Simulation summary

Q: What does TASK give for N on Si's site near the interface of nitrided SiO2 on 4H-SiC(11-20) (2.3 Å into the 4H-SiC from interface 1) (remark: one site in one model; shallow levels aren't counted; includes a wider rearrangement of the stack)?
A: The q(EF = E_VBM), 4H-SiC is 1 e and the equilibrium defect charge with EF aligned to the bottom of the conduction band of 4H-SiC is 0.00 e.